{"formula": "(CH3)3CNH2 adsorbed on Ru(0001) precovered with 2.9 tmm per nm²", "case": "1.02 nm² cell, tmm: trimethylenemethane", "xc": "r²SCAN+rVV10//rev-vdW-DF2", "remark": "the same calculation in rev-vdW-DF2 missed its lab check on clean surfaces", "adsorption energy (negative if bound) [eV]": -0.44}
{"formula": "MoO2Cl2 adsorbed on Si-terminated tetragonal MoSi2(112) precovered with 4.0 N(CH3)2 per nm²", "case": "1.24 nm² cell", "xc": "optB88-vdW//rev-vdW-DF2", "remark": "the same calculation in rev-vdW-DF2 missed its lab check on clean surfaces; the surface itself rearranges; it may split as it lands", "adsorption energy (negative if bound) [eV]": -2.81}